Computed values

r2SCAN+U gives MnAlF5 (space group Immm) a hole mass (along c) of 14 m_e, a hole mass (along b) of 20 m_e and a hole mass (along a) of 46 m_e.
r2SCAN+rVV10 predicts that trigonal sodium indium protactinium bromide NaInPaBr6 (space group P-31c) has a magnetisation of 0.036 T.